DFT results

NaGaP (C2/m) by r2SCAN+rVV10 → calculated band-gap energy 0.50 eV
ilmenite-type TlSbO3 (#148) by HSE06 → calculated band-gap energy 3.26 eV
SnNb2(CP3O12)(PO4)3 (#146) by G0W0 with spin-orbit coupling → calculated band-gap energy 5.15 eV
AsSO4F3 (P212121) by HSE06+D3 → calculated band-gap energy 5.41 eV
BiScO4 (#109) by HSE06 → calculated band-gap energy 1.40 eV
monazite SmPO4 by HSE06 (remark: 4f levels left out) → calculated band-gap energy 7.59 eV
Sr8CdMn3Ge8O4S24 (#82) by HSE06 → calculated band-gap energy 3.38 eV
Fe6ZnInN2 (#225) by r2SCAN+rVV10 → calculated band-gap energy 0.00 eV
Hf2ZrC2 (C2/m) by r²SCAN → calculated band-gap energy 0.00 eV
Ba2GeTe4 (P21/m) by HSE06 → calculated band-gap energy 1.10 eV
ScSCl (#59) by HSE06 → calculated band-gap energy 3.02 eV
greenockite (CdS) by G0W0 with spin-orbit coupling → calculated band-gap energy 2.47 eV [measured: band gap 2.4 eV (greenockite)]